First-principles data

Within r2SCAN ΔSCF, a Ga atom (neighbours O at 1.84, 1.85 and 1.87 Å; H at 1.57 Å; nearest metal Zn at 2.96 Å; 1.57 Å from the defect) at an O vacancy holding one H (charge +1; as H on metal; the missing O was bonded to 1 In, 1 Ga and 2 Zn; nearest metals Ga at 1.9 Å, In at 2.3 Å, Zn at 2.6 Å, Zn at 3.1 Å and In at 3.6 Å) in InGaZnO₄ (amorphous) (remark: not checked against measurements; a learned potential made the glass; includes a lasting rearrangement of the glass; without the cell's charged background, about 0.2 eV higher per unit of positive charge) is found to have a core-level Ga 2p binding-energy shift (relative to its element's mean in the defect-free film) of -0.15 eV.